{"compound": "trigonal SnSrP2O8", "space_group": "#147", "system": "Cu_i⁰ center, 36-atom host supercell, chemical potentials taken from the elemental phases", "method": "DFT-PBEsol", "formation energy [eV]": 3.1}